Crystal & Space group & Case & Method & Remark & Result \\
\hline
tetragonal Ta₂Be & I4/mcm & (110) single crystal, in-plane transport perpendicular to [001], fully diffuse surface scattering (p = 0) & r2SCAN + a Boltzmann size-effect model & not checked against measurements; its bulk resistivity comes from a calculation that missed its lab check & electrical resistivity at T = 295 K for a square cross-section interconnect line with 5 nm width 66.0 μΩ-cm; electrical resistivity at T = 295 K for a square cross-section interconnect line with 10 nm width 50.6 μΩ-cm; electrical resistivity at T = 295 K for a square cross-section interconnect line with 20 nm width 43.0 μΩ-cm \\
trigonal Pt₂Al₃ & P3̄m1 & (101̄1) single crystal, in-plane transport perpendicular to [1̄21̄0], fully diffuse surface scattering (p = 0) & r2SCAN + a Boltzmann size-effect model & not checked against measurements; its bulk resistivity comes from a calculation that missed its lab check & electrical resistivity at T = 295 K for a square cross-section interconnect line with 5 nm width 64.5 μΩ-cm; electrical resistivity at T = 295 K for a square cross-section interconnect line with 10 nm width 36.1 μΩ-cm; electrical resistivity at T = 295 K for a square cross-section interconnect line with 20 nm width 21.7 μΩ-cm \\
orthorhombic Pd₂B & Pnnm & (001) single crystal, transport along [100], fully diffuse surface scattering (p = 0) & r2SCAN + a Boltzmann size-effect model & not checked against measurements; its bulk resistivity comes from a calculation that missed its lab check & electrical resistivity at T = 295 K for a square cross-section interconnect line with 5 nm width 38.6 μΩ-cm; electrical resistivity at T = 295 K for a square cross-section interconnect line with 10 nm width 23.6 μΩ-cm; electrical resistivity at T = 295 K for a square cross-section interconnect line with 20 nm width 16.2 μΩ-cm \\
Ti3B4 & Immm & (101) top surface, current in that plane and perpendicular to [010], single crystal with fully diffuse surfaces & r2SCAN + a Boltzmann size-effect model & not checked against measurements; its bulk resistivity comes from a calculation that missed its lab check & electrical resistivity at T = 295 K for a square cross-section interconnect line with 5 nm width 64.4 μΩ-cm; electrical resistivity at T = 295 K for a square cross-section interconnect line with 10 nm width 41.6 μΩ-cm; electrical resistivity at T = 295 K for a square cross-section interconnect line with 20 nm width 29.9 μΩ-cm \\
6R-CaSi2 & R-3m & (0001) top surface, current along [11-20], single crystal with fully diffuse surfaces & r2SCAN + a Boltzmann size-effect model & not checked against measurements; its bulk resistivity comes from a calculation that missed its lab check & electrical resistivity at T = 295 K for a square cross-section interconnect line with 5 nm width 79.0 μΩ-cm; electrical resistivity at T = 295 K for a square cross-section interconnect line with 10 nm width 55.1 μΩ-cm; electrical resistivity at T = 295 K for a square cross-section interconnect line with 20 nm width 41.7 μΩ-cm \\
Ni3Sn & P63/mmc & averaged over orientations, single crystal with fully diffuse surfaces & r2SCAN+SOC + a Boltzmann size-effect model & not checked against measurements; its bulk resistivity comes from a calculation that missed its lab check & electrical resistivity at T = 295 K for a square cross-section interconnect line with 5 nm width 47.8 μΩ-cm; electrical resistivity at T = 295 K for a square cross-section interconnect line with 10 nm width 31.0 μΩ-cm; electrical resistivity at T = 295 K for a square cross-section interconnect line with 20 nm width 22.3 μΩ-cm; electrical resistivity at T = 295 K for a square cross-section interconnect line with 50 nm width 17.2 μΩ-cm \\
orthorhombic RuSb & Pnma & (011) single crystal, transport along [100], fully diffuse surface scattering (p = 0) & r2SCAN + a Boltzmann size-effect model & not checked against measurements; its bulk resistivity comes from a calculation that missed its lab check & electrical resistivity at T = 295 K for a square cross-section interconnect line with 5 nm width 138 μΩ-cm; electrical resistivity at T = 295 K for a square cross-section interconnect line with 10 nm width 117 μΩ-cm; electrical resistivity at T = 295 K for a square cross-section interconnect line with 20 nm width 106 μΩ-cm \\
orthorhombic ScGe (scandium monogermanide) & Cmcm & (011) single crystal, in-plane transport perpendicular to [100], fully diffuse surface scattering (p = 0) & r2SCAN + a Boltzmann size-effect model & not checked against measurements; its bulk resistivity comes from a calculation that missed its lab check & electrical resistivity at T = 295 K for a square cross-section interconnect line with 5 nm width 89.4 μΩ-cm; electrical resistivity at T = 295 K for a square cross-section interconnect line with 10 nm width 58.7 μΩ-cm; electrical resistivity at T = 295 K for a square cross-section interconnect line with 20 nm width 43.7 μΩ-cm \\
YCo2B2 & I4/mmm & (001) top surface, current in that plane and perpendicular to [100], single crystal with fully diffuse surfaces & r2SCAN + a Boltzmann size-effect model & not checked against measurements; its bulk resistivity comes from a calculation that missed its lab check & electrical resistivity at T = 295 K for a square cross-section interconnect line with 5 nm width 53.9 μΩ-cm; electrical resistivity at T = 295 K for a square cross-section interconnect line with 10 nm width 33.6 μΩ-cm; electrical resistivity at T = 295 K for a square cross-section interconnect line with 20 nm width 23.4 μΩ-cm \\
Ni3Sb & Pmmn & (011) top surface, current along [100], single crystal with fully diffuse surfaces, with the a axis shorter than b & r2SCAN + a Boltzmann size-effect model & not checked against measurements; its bulk resistivity comes from a calculation that missed its lab check & electrical resistivity at T = 295 K for a square cross-section interconnect line with 5 nm width 20.3 μΩ-cm; electrical resistivity at T = 295 K for a square cross-section interconnect line with 10 nm width 14.4 μΩ-cm; electrical resistivity at T = 295 K for a square cross-section interconnect line with 20 nm width 11.5 μΩ-cm \\
NiAs-type CuSn & - & (112̄0) single crystal, in-plane transport perpendicular to [0001], fully diffuse surface scattering (p = 0) & r2SCAN + a Boltzmann size-effect model & not checked against measurements; its bulk resistivity comes from a calculation that missed its lab check & electrical resistivity at T = 295 K for a square cross-section interconnect line with 5 nm width 23.7 μΩ-cm; electrical resistivity at T = 295 K for a square cross-section interconnect line with 10 nm width 14.5 μΩ-cm; electrical resistivity at T = 295 K for a square cross-section interconnect line with 20 nm width 9.86 μΩ-cm \\
delta-Pd₂Al₃ & - & (112̄0) single crystal, transport along [0001], fully diffuse surface scattering (p = 0) & r2SCAN + a Boltzmann size-effect model & not checked against measurements; its bulk resistivity comes from a calculation that missed its lab check & electrical resistivity at T = 295 K for a square cross-section interconnect line with 5 nm width 30.4 μΩ-cm; electrical resistivity at T = 295 K for a square cross-section interconnect line with 10 nm width 20.6 μΩ-cm; electrical resistivity at T = 295 K for a square cross-section interconnect line with 20 nm width 14.7 μΩ-cm \\